Computed values

Task: estimate the detailed balance with unit sticking on RPBE//rev-vdW-DF2 result for Al(N(CH3)2)2(dmap) adsorbed on Al-terminated Ni2Al3(10-11) (dmap: 1-dimethylamino-2-propoxide) (remark: the same calculation in rev-vdW-DF2 missed its lab check on binding energies).
Answer: log10 of the desorption rate constant in s⁻¹ (200 °C) 9.9, log10 of the desorption rate constant in s⁻¹ (300 °C) 11.7 and log10 of the desorption rate constant in s⁻¹ (400 °C) 12.9

Q: What does detailed balance with unit sticking on rev-vdW-DF2 give for AlF at Al-terminated ZrAl$_{3}$(110) (D0₂₃ phase) (remark: this method missed its lab check on binding energies)?
A: The log10 of the desorption rate constant in s⁻¹ (200 °C) is -1.4, the log10 of the desorption rate constant in s⁻¹ (300 °C) is 1.5 and the log10 of the desorption rate constant in s⁻¹ (400 °C) is 3.5.